Task: estimate the PBEsol result for HfTaN2 (space group Pbcm, no. 57).
Answer: shear modulus 184 GPa and Young's modulus 462 GPa

Task: estimate the r²SCAN result for ordered VW0.5Mo0.5 (space group F-43m, no. 216).
Answer: shear modulus 64 GPa and Young's modulus 176 GPa

Task: estimate the r²SCAN result for TiGeSb (space group P4/nmm, no. 129).
Answer: shear modulus 86 GPa and Young's modulus 203 GPa

Task: estimate the PBEsol result for Ti2W (space group P-3m1, no. 164).
Answer: shear modulus 48 GPa and Young's modulus 132 GPa

Task: estimate the r2SCAN+rVV10 result for Ba2SnTe3 (space group P-3m1).
Answer: shear modulus 20 GPa and Young's modulus 50 GPa

Task: estimate the PBEsol result for BaPdBi (space group Pnma).
Answer: shear modulus 22 GPa and Young's modulus 57 GPa

Task: estimate the r2SCAN+rVV10 result for AgAl5O8 (space group F-43m).
Answer: shear modulus 58 GPa and Young's modulus 159 GPa

Q: What does r2SCAN+rVV10 give for NaZr3Te6 (space group P-3m1, no. 164)?
A: The shear modulus is 22 GPa and the Young's modulus is 55 GPa.

Q: What does r2SCAN+rVV10 give for Mn6AlGe (space group P4/mmm, no. 123)?
A: The shear modulus is 86 GPa and the Young's modulus is 210 GPa.

Task: estimate the r²SCAN result for LiNiPt2O6 (space group C2/m, no. 12).
Answer: shear modulus 41 GPa and Young's modulus 103 GPa

Q: What does r2SCAN+rVV10 give for In2GeTe (space group P-4m2, no. 115)?
A: The shear modulus is 21 GPa and the Young's modulus is 55 GPa.

Task: estimate the r²SCAN result for Co2P5O16 (space group P2/c, no. 13).
Answer: shear modulus 46 GPa and Young's modulus 110 GPa

Task: estimate the r²SCAN result for Sc4Pt2GeAs (space group Pm, no. 6).
Answer: shear modulus 52 GPa and Young's modulus 135 GPa

Task: estimate the r2SCAN+U result for BaGd2NiO5 (space group Immm).
Answer: shear modulus 70 GPa and Young's modulus 181 GPa

Q: What does r²SCAN give for CsWF7 (space group Pa-3, no. 205)?
A: The shear modulus is 7 GPa and the Young's modulus is 17 GPa.

Task: estimate the r²SCAN result for Nb4Fe4Si7 (space group I4/mmm, no. 139).
Answer: shear modulus 128 GPa and Young's modulus 315 GPa

Q: What does r²SCAN give for Co3Al3Si (space group R-3m)?
A: The shear modulus is 103 GPa and the Young's modulus is 258 GPa.

Q: What does r²SCAN give for YPd2Al3 (space group P6/mmm)?
A: The shear modulus is 70 GPa and the Young's modulus is 177 GPa.

Task: estimate the r²SCAN result for Pa3Mn2Al3 (space group Cmcm, no. 63).
Answer: shear modulus 42 GPa and Young's modulus 108 GPa

Q: What does r²SCAN give for Ag4Cd3Al (space group P4/mmm)?
A: The shear modulus is 19 GPa and the Young's modulus is 52 GPa.

Task: estimate the r2SCAN+U result for Ba16Co15VO48 (space group P-1, no. 2).
Answer: shear modulus 25 GPa and Young's modulus 68 GPa

Task: estimate the r²SCAN result for Zr6MnBi2 (space group P-62m, no. 189).
Answer: shear modulus 51 GPa and Young's modulus 132 GPa

Q: What does r²SCAN give for CaZr2Ir2 (space group I4/mmm, no. 139)?
A: The shear modulus is 34 GPa and the Young's modulus is 92 GPa.

Q: What does r2SCAN+U+rVV10 give for K3MoCl6 (space group P2_1/c, no. 14)?
A: The shear modulus is 11 GPa and the Young's modulus is 27 GPa.